Calculated properties

Si-C cleavage by NH₂O⁻(aq) in Si(OH)₃-CH₂SiH₃ (cluster model for SiC or SiCO), associative pathway, 3 additional explicit waters, etchant concentration 1 mol/L
functional: LC-ωPBE-D3(BJ)/SMD//B3LYP-D4
remark: this method missed its lab check
ΔGRC relative to isolated reactants (T = 25 °C): -22.7 kJ/mol
G(TS1) − G(separated reactants) for Si–O formation at 25 °C: 22.4 kJ/mol
relative Gibbs energy of the intermediate adduct (25 °C, separated reactants taken as zero): 14.7 kJ/mol
Gibbs free energy of TS2 (Si–C bond cleavage with H transfer) relative to the separated reactants at 25 °C: 118.1 kJ/mol
Gibbs free energy of the product complex relative to the separated reactants at 25 °C: -79.5 kJ/mol

Pbca HfO₂ doped with W on 12.5% of cation sites, charge-compensated by vacancies on 6.25% of cation sites, fully relaxed Hf₂₆W₄O₆₄ supercell, one special quasi-random structure
functional: r²SCAN+rVV10
remark: not checked against measurements
shortest cell edge in the pseudocubic setting: 4.956 Å
intermediate-length cell edge in the pseudocubic setting: 5.042 Å
largest of the three pseudocubic cell lengths: 5.197 Å